Computed values

- Mo(110)-(2×1)-O (θ = 1/2, 3-fold hollow sites), surface Mo atom (bonded to H, O and 10 Mo, and to O of the adsorbate; 1.1 Å below the adsorbate-free surface's top heavy atom) beside reacted CF3COOH (split into C2F3O2 (on Mo) and H (on Mo)), θ = 0.89 nm⁻²: r²SCAN ΔSCF on r²SCAN+rVV10 geometries (remark: its lab check passed, but had no case like this; other products may be lower) Mo 3d5/2 core-level binding energy relative to E_F (calibrated against one experimental peak) 228.22 eV, Mo 3d5/2 chemical shift referenced to the substrate's own Mo 3d5/2 line 0.32 eV, ΔBE_initial(Mo 3d5/2) vs. substrate peak 0.45 eV, core-hole screening contribution to the Mo 3d5/2 BE shift relative to the substrate signal -0.13 eV